HSE06 + one-dimensional multiphonon theory gives Cu on Zr's site in monoclinic ZrO2 [P21/c] (net spin 1 μB at charge -2 and 0 μB at charge -3) (remark: such values missed their lab check badly, and real capture can be far faster) a direct multiphonon capture cross-section at 300 K (electron capture at charge -2) of 1.5e-19 cm², a direct multiphonon capture cross-section at 150 K (electron capture at charge -2) of 1.3e-20 cm², a direct multiphonon capture cross-section at 450 K (electron capture at charge -2) of 4.1e-19 cm², a direct multiphonon capture coefficient at 300 K (electron capture at charge -2) of 9.8e-13 cm³/s and an activation energy of the capture cross-section near 300 K (electron capture at charge -2) of 0.07 eV.

rev-vdW-DF2 gives the C(C)CHCHCHCH ring adsorbed on Rh(100) (remark: this method missed its lab check) a formation energy (against CH4(g) and H2(g)) of 5.05 eV.